First-principles data

Zn substituting for In in InGaO3 (R32) (1 in 8) was studied in GGA-PBEsol, where its lattice constant a equals 5.260 Å, its lattice parameter c equals 13.88 Å, its average distance from the impurity site to the 6 nearest atoms equals 2.137 Å and its ΔV/V (per-atom volumes) equals -1.137 %.